First-principles data

Q: What does r2SCAN molecular dynamics give for the recoil ejection of SiH from the surface of pristine Si(100) in the p(2×2) buckled-dimer reconstruction after an uptake of 0.8 HBr nm⁻² (8.174 eV of recoil energy imparted along the outward normal to the entire SiH moiety, attached via 3 Si–Si bonds with its Si lying 2.02 Å beneath the topmost atom, 1.18 nm² simulation cell, 0 K, single run)?
A: The maximum magnitude of the restoring force acting on the outgoing SiH is 4.76 eV/Å, the Δz of SiH at F_max is 1.05 Å, the θ of ejected SiH (from the normal, on clearing the surface) is 70 deg, the in-plane translational energy of SiH on leaving the surface is 0.55 eV, the ro-vibrational KE of SiH upon detachment from the surface is 0.04 eV and the total kinetic energy of the slab atoms at the moment the SiH comes clear is 0.48 eV.